First-principles data

GGA-PBEsol predicts that NbP [I41md, No. 109] (uniaxial strain ε = +2% along [001]) has a strain energy of 3.583 meV/atom and a uniaxial stress (tension positive) of 3.999 GPa. GGA-PBE gives a 2D sheet of SnVS2Se2 (uniaxial strain εyy = -0.75%, y in-plane and ⊥ shortest lattice vector) a lattice constant a of 3.479 angstrom, a cell length b of 6.463 angstrom, an avg. NN distance rNN of 2.480 angstrom, a thickness between the outermost atoms of 3.266 angstrom, a shortest bond length from S to its first coordination sphere of 2.408 angstrom and a longest S bond length in the first coordination shell of 2.611 angstrom. GGA-PBEsol predicts that Zr2SrPbO6 [Fm-3m, No. 225] has a min. optical phonon freq. at Γ (imag. as negative) of -176.4 cm⁻¹. revPBE gives monoclinic Nb6C5 [C2/m] a mean density of states in a window of roughly ±0.4 eV centred on EF of 0.355 states/eV per atom. GGA-PBEsol predicts that ZrSiC2 [P3m1, No. 156] has a harmonic mean of the directional hole effective masses of 0.570 m_e. GGA-PBEsol gives a 2D sheet of WTe2 (uniaxial Δa/a0 = +1.5%, with a the shortest lattice vector) an ionisation energy of 4.8 eV. PBE0@PBE predicts that α-CsSO2F (biaxially strained by -2% in the (001) plane) has a calculated direct band gap of 7.057 eV. r²SCAN gives ScInO3 [P3m1, No. 156] (biaxially strained by +2.4% in the (11-20) plane) a lattice constant a of 3.427 angstrom, a c-axis length of 6.107 angstrom, a crystal density of 5.687 g/cc, an avg. NN distance rNN of 2.124 angstrom, a shortest bond length from O to its first coordination sphere of 1.999 angstrom and a longest O bond length in the first coordination shell of 2.999 angstrom. revPBE predicts that TiTaS4 [Cmmm] has a mean density of states in a window of roughly ±0.2 eV centred on EF of 0.474 states/eV per atom. PET-MAD-S 1.6 (machine-learned potential) predicts that Ta2N2PCl [Pc, No. 7] (remark: without LO-TO splitting) has an ω_max(Γ) of 708 cm⁻¹. DFT-LDA predicts that AgYSTe [Pmm2, No. 25] (biaxially strained by +1% in the (001) plane) has a strain energy of 1.516 meV/atom and a mean in-plane stress σ∥ (positive = tensile) of 1.014 GPa. PET-OMAD-S (machine-learned potential) predicts that SnZrSe2Te2 [P2/m, No. 10] (remark: doubtful: it includes the strain energy of another functional's geometry) has an E_f of -0.6 eV per atom.